First-principles data

According to r²SCAN+rVV10, Ar at an interstitial site in In₃Te₂ (R-3m) has a net cell magnetic moment change ΔM for one added Ar atom of 0.00 μB.